Task: estimate the r²SCAN+D3(BJ)-ATM+SOC result for Cs5RbAu4I2 (No. 12).
Answer: Cs3Au2I–Rb3Au2I mixing energy (Immm endmembers as reference) -0.311 meV atom⁻¹